Relaxed structures from a DFT study of N on O's site next to Y on La's site in La2O3 (P-3m1); on the O site with 6 La at a mean 2.73 Å

They can include metastable forms, forms that only their symmetry keeps from distorting, and reference structures, such as a clean host or a free molecule. Many lattices were held, and may come from another functional. Learned potentials proposed many of the starting structures, and made any amorphous part.

A supercell with the defect (47 La, 1 N, 71 O and 1 Y atoms, net moment 1 μB), relaxed in HSE06:
120
Lattice="0 13.6321 0 11.8057 -6.816 0 0 -6.816 -12.254" pbc="T T T"
O 1.966 3.397 -12.25
O 3.941 -6.814 -12.249
O 7.88 -6.807 -12.245
O 5.893 -3.411 -12.244
O -0.001 0.009 -12.246
O 3.921 -0.01 -12.245
La 11.783 -11.339 -10.759
La 9.81 -1.128 -10.757
La 7.916 2.245 -10.77
La 5.922 -7.956 -10.742
La 9.837 -7.933 -10.741
La 3.929 -4.557 -10.738
La 7.858 -4.542 -10.745
La 1.957 -1.123 -10.74
La 5.879 -1.148 -10.742
La 0.012 2.286 -10.737
La 3.947 2.259 -10.744
La 1.996 5.668 -10.732
O 7.886 -9.097 -10.1
O 11.798 -9.078 -10.09
O 1.956 -5.686 -10.084
O 5.9 -5.685 -10.086
O 9.839 -5.663 -10.092
O 3.917 -2.279 -10.091
O 7.856 -2.269 -10.099
O 1.972 1.143 -10.079
O 5.917 1.124 -10.107
O 3.958 4.532 -10.094
O 0.006 4.558 -10.08
O 9.862 1.122 -10.039
O 5.919 -7.954 -8.305
O 9.836 -7.94 -8.304
O 0.005 -4.531 -8.277
O 3.932 -4.548 -8.303
O 7.863 -4.54 -8.305
O 9.828 -1.151 -8.278
O 1.958 -1.127 -8.297
O 5.889 -1.141 -8.313
O 0.005 2.279 -8.295
O 3.95 2.265 -8.306
O 7.877 2.262 -8.303
O 1.988 5.677 -8.297
La 9.835 -5.668 -7.655
La 5.916 1.129 -7.659
La 7.88 4.528 -7.658
La 0.005 4.555 -7.654
La 1.964 7.953 -7.655
La 11.801 -9.085 -7.645
La 5.899 -5.683 -7.644
La 3.922 -2.275 -7.642
La 7.858 -2.27 -7.648
La 1.977 1.144 -7.642
La 9.846 1.13 -7.639
La 3.952 4.537 -7.644
O 7.876 -6.798 -6.111
O 11.791 -6.804 -6.107
O 1.976 -3.394 -6.121
O 5.881 -3.4 -6.126
O 9.826 -3.434 -6.109
O 3.926 -0.001 -6.119
O 7.848 -0.021 -6.122
O 2.003 3.412 -6.133
O 5.913 3.411 -6.126
O 9.826 3.408 -6.133
O 0.01 6.801 -6.129
O 3.968 6.816 -6.119
La 9.837 -7.933 -4.613
La 7.888 -4.554 -4.608
La 11.784 -4.562 -4.609
La 3.941 -4.539 -4.602
La 1.96 -1.131 -4.597
La 5.902 -1.136 -4.602
La 9.833 -1.15 -4.606
La 3.937 2.276 -4.612
La 7.87 2.279 -4.606
La 1.969 5.673 -4.61
La 5.909 5.692 -4.603
La 0.001 9.084 -4.615
O 1.964 1.15 -3.952
O 5.904 1.138 -3.95
O 9.836 1.124 -3.964
O 0 4.528 -3.955
O 11.793 4.536 -3.958
O 1.971 7.95 -3.961
O 9.831 -5.68 -3.928
O 3.924 -2.265 -3.937
O 7.867 -2.286 -3.942
O 3.946 4.551 -3.948
O 7.879 4.551 -3.945
O 5.915 7.965 -3.936
O 7.951 -4.587 -2.152
O 11.72 -4.594 -2.177
O 1.941 -1.122 -2.152
O 5.908 -1.139 -2.162
O 9.838 -1.149 -2.163
O 3.936 2.279 -2.17
O 7.877 2.283 -2.169
O 11.802 2.265 -2.18
O 1.958 5.671 -2.174
O 5.914 5.691 -2.151
O 9.841 5.771 -2.18
O 3.941 9.087 -2.163
Y 9.828 -5.683 -1.613
La 3.928 -2.267 -1.514
La 7.876 -2.304 -1.516
La 11.796 -2.31 -1.527
La 5.906 1.139 -1.519
La 9.836 1.128 -1.521
La 1.962 1.167 -1.525
La 11.776 4.532 -1.526
La 3.938 4.552 -1.516
La 7.897 4.572 -1.524
La 1.969 7.946 -1.522
La 5.936 7.968 -1.515
N 11.714 -6.765 -0.034
O 9.841 -3.474 0
O 5.929 -3.422 -0.038
O 1.938 3.399 -0.037
O 9.841 3.432 -0.036
O 7.948 6.857 -0.013
